Calculated properties

Compound & Symmetry & Method & Result \\
\hline
tetragonal CsRbBr$_{2}$F$_{2}$ & I4mm, #107 & PET-MAD-S 1.6 (machine-learned potential) & elastic stiffness coefficient c$_{44}$ 4.66 GPa; polycrystalline Poisson's ratio ν (Hill average) 0.328; polycrystalline longitudinal sound velocity 2.845 km s⁻¹; v$_{t}$ (polycrystal) 1.440 km s⁻¹; Debye characteristic temperature from elastic data 156.3 K \\
rhombohedral Ta$_{2}$InC & R3m, #160 & PET-OMAD-S (machine-learned potential) & elastic stiffness coefficient c$_{44}$ 95.19 GPa; polycrystalline Poisson's ratio ν (Hill average) 0.277; polycrystalline longitudinal sound velocity 4.701 km s⁻¹; v$_{t}$ (polycrystal) 2.611 km s⁻¹; Debye characteristic temperature from elastic data 349.2 K \\
rhombohedral Sc$_{2}$ZnO$_{4}$ & R3m, #160 & PET-OMat-S (machine-learned potential) & elastic stiffness coefficient c$_{44}$ 54.51 GPa; polycrystalline Poisson's ratio ν (Hill average) 0.326; polycrystalline longitudinal sound velocity 7.411 km s⁻¹; v$_{t}$ (polycrystal) 3.767 km s⁻¹; Debye characteristic temperature from elastic data 540.2 K \\
Ni2CuZn4 & I4/mmm & SevenNet-l3i5 (machine-learned potential) & elastic stiffness coefficient c$_{44}$ 64.37 GPa; polycrystalline Poisson's ratio ν (Hill average) 0.405 \\
rhombohedral HgZn$_{2}$S$_{3}$ & R3m, #160 & PET-OMat-S+D3(BJ) (machine-learned potential) & elastic stiffness coefficient c$_{44}$ 23.61 GPa; polycrystalline Poisson's ratio ν (Hill average) 0.330; polycrystalline longitudinal sound velocity 4.319 km s⁻¹; v$_{t}$ (polycrystal) 2.175 km s⁻¹; Debye characteristic temperature from elastic data 261.3 K \\
CoPdNi2 & P4/mmm & PET-OMat-S (machine-learned potential) & elastic stiffness coefficient c$_{44}$ 115.6 GPa; polycrystalline Poisson's ratio ν (Hill average) 0.287; polycrystalline longitudinal sound velocity 5.386 km s⁻¹; v$_{t}$ (polycrystal) 2.945 km s⁻¹; Debye characteristic temperature from elastic data 426.5 K \\
tetragonal V$_{2}$ZnPd$_{5}$ & I4/mmm, #139 & SevenNet-l3i5 (machine-learned potential) & elastic stiffness coefficient c$_{44}$ 78.18 GPa; polycrystalline Poisson's ratio ν (Hill average) 0.347; polycrystalline longitudinal sound velocity 4.880 km s⁻¹; v$_{t}$ (polycrystal) 2.362 km s⁻¹; Debye characteristic temperature from elastic data 322.4 K \\
tetragonal Cs$_{2}$PbClBr$_{5}$ & I4mm, #107 & PET-OMAD-S+D3(BJ) (machine-learned potential) & elastic stiffness coefficient c$_{44}$ 11.82 GPa; polycrystalline Poisson's ratio ν (Hill average) 0.276; polycrystalline longitudinal sound velocity 2.376 km s⁻¹; v$_{t}$ (polycrystal) 1.322 km s⁻¹; Debye characteristic temperature from elastic data 137.8 K \\
tetragonal ordered PbGe$_{0.5}$Sn$_{0.5}$ & P$\bar{4}$m2, #115 & PET-OMAD-S (machine-learned potential) & elastic stiffness coefficient c$_{44}$ 18.83 GPa; polycrystalline Poisson's ratio ν (Hill average) 0.333; polycrystalline longitudinal sound velocity 2.803 km s⁻¹; v$_{t}$ (polycrystal) 1.402 km s⁻¹; Debye characteristic temperature from elastic data 143.4 K \\
tetragonal Zr$_{3}$CuZn$_{2}$ & P4/mmm, #123 & MACE-MPA-0 (machine-learned potential) & elastic stiffness coefficient c$_{44}$ 66.78 GPa; polycrystalline Poisson's ratio ν (Hill average) 0.329; polycrystalline longitudinal sound velocity 4.673 km s⁻¹; v$_{t}$ (polycrystal) 2.360 km s⁻¹; Debye characteristic temperature from elastic data 299.7 K \\
tetragonal ScTiO & P4/nmm, #129 & SevenNet-0 (machine-learned potential) & elastic stiffness coefficient c$_{44}$ 38.22 GPa; polycrystalline Poisson's ratio ν (Hill average) 0.418; polycrystalline longitudinal sound velocity 7.579 km s⁻¹; v$_{t}$ (polycrystal) 2.844 km s⁻¹; Debye characteristic temperature from elastic data 401.6 K \\
LiInS2 & P-4m2 & PET-MAD-S 1.6+D3(BJ) (machine-learned potential) & elastic stiffness coefficient c$_{44}$ 24.62 GPa; polycrystalline Poisson's ratio ν (Hill average) 0.319; polycrystalline longitudinal sound velocity 4.472 km s⁻¹; v$_{t}$ (polycrystal) 2.304 km s⁻¹; Debye characteristic temperature from elastic data 273.3 K \\
trigonal SrIn$_{2}$H$_{2}$ & P$\bar{3}$m1, #164 & PET-OMAD-S (machine-learned potential) & elastic stiffness coefficient c$_{44}$ 25.42 GPa; polycrystalline Poisson's ratio ν (Hill average) 0.248; polycrystalline longitudinal sound velocity 3.518 km s⁻¹; v$_{t}$ (polycrystal) 2.037 km s⁻¹; Debye characteristic temperature from elastic data 253.7 K \\
Ge2SnS3Se3 & P3m1 & rVV10 & elastic stiffness coefficient c$_{44}$ 8.09 GPa; polycrystalline Poisson's ratio ν (Hill average) 0.302 \\
rhombohedral MnZnSn$_{2}$O$_{6}$ & R3, #146 & rigid-ion Morse (force field) & elastic stiffness coefficient c$_{44}$ 44.22 GPa; polycrystalline Poisson's ratio ν (Hill average) 0.307; polycrystalline longitudinal sound velocity 5.853 km s⁻¹; v$_{t}$ (polycrystal) 3.087 km s⁻¹; Debye characteristic temperature from elastic data 453.0 K \\
trigonal KLiBe$_{2}$Bi$_{2}$ & P$\bar{3}$m1, #164 & PET-MAD-S 1.6 (machine-learned potential) & elastic stiffness coefficient c$_{44}$ 15.56 GPa; polycrystalline Poisson's ratio ν (Hill average) 0.234; polycrystalline longitudinal sound velocity 3.226 km s⁻¹; v$_{t}$ (polycrystal) 1.901 km s⁻¹; Debye characteristic temperature from elastic data 219.1 K \\